Simulation summary

| Formula | Symmetry | Theory | Remark | Energy relative to the P63mc phase [meV per atom] |
|---|---|---|---|---|
| AgGaNiSc | F-43m, cubic | revTPSS | doubtful: it includes the strain energy of another functional's geometry | 34.59 |